Calculated properties

Crystal & Space group & Theory & Calculated band gap [eV] \\
\hline
monoclinic YInGaAlN$_4$ & Cm, #8 & GW (G₀W₀@PBE) & 2.07 \\
tetragonal MgSc$_2$Ga$_2$ & P4/mbm, #127 & r²SCAN+rVV10 & 0.00 \\